formula, symmetry, functional, ΔE_mix vs. Fm-3m Cs2PtCl6 and Fm-3m Rb2PtCl6 [meV per atom]
tetragonal Pt2Rb3CsCl12, #115, r2SCAN meta-GGA, 1.693